Simulation summary

Q: What does PBEsol give for ordered BaZr0.5Ti0.5Se3 [Fm-3m, no. 225]?
A: The bulk modulus B is 66 GPa.